Computed values

| crystal | case | functional | remark | result |
|---|---|---|---|---|
| hydroxylated wurtzite ZnO(0001), with 5.6 bridging OH per nm² | Sn atom (in C3H9Sn; bonded to 3 C, and to O of the surface) of the adsorbed product of the step O-H* + SnMe4 → O-SnMe3* + CH4, coverage 0.92 per nm² | r²SCAN ΔSCF on r²SCAN+rVV10 geometries | its lab check passed, but had no case like this; the slab has an unscreened polarization field; the slab's own field lowers the top's lines by roughly 0.2 eV against the substrate's; its calibration, in a metal, may not carry over; the product may have lower forms | Sn 3d5/2 core ionization energy (relative to the vacuum level of the surface with no adsorbate, calibrated using one experimental peak) 489.91 eV |
| amorphous indium gallium zinc oxide with an atomic ratio of In:Ga:Zn = 2:3:1 | In atom (bonded to 6 O; 3.77 Å from the defect) at an O vacancy (charge 0; the missing O was bonded to 2 In, 1 Ga and 1 Zn; nearest metals Zn at 1.4 Å, In at 1.8 Å, In at 2.3 Å, Ga at 2.7 Å and Ga at 3.8 Å) | HSE06 on r²SCAN geometries | such values missed their lab check, which had only other elements; a learned potential made the glass | ¹¹⁵In quadrupolar coupling constant C_Q 175 MHz |
| c-In2O3 | Mg-for-In substitution, In site surrounded by 6 O atoms averaging 2.19 Å away, m_tot(q = 0) = 1 μB, m_tot(q = -1) = 0 μB, q = -1 not in its ground-state configuration | DFT-HSE06 | the same atoms are lower as another defect; such values missed their lab check | effective phonon energy ħΩ in charge state 0, along the 0/-1 configuration coordinate 30 meV; Franck–Condon energy EFC in final charge state -1, from the ground-state geometry of initial charge state 0 1.42 eV; S (q = -1, from the q = 0 geometry) 33; effective phonon energy ħΩ in charge state -1, along the 0/-1 configuration coordinate 41 meV |
| Pt at the Rh/α-Al2O3 coincidence phase boundary, (111) plane of Rh against the Al-terminated (0001) plane of α-Al2O3 | 1 solute per 0.75 nm², 3:1 surface unit cell match, twist angle 30°, Al2O3 strain -2.2% and -2.2% | DFT-PBEsol | the same calculation in r2SCAN missed its lab check; an idealized interface, with no sites tried inside the Al2O3; the cell's two interfaces act on each other across the thin layer | change in Griffith work of interfacial separation per solute atom (Rice-Wang, negative if embrittling), solute on the rhodium fracture surface -0.37 eV |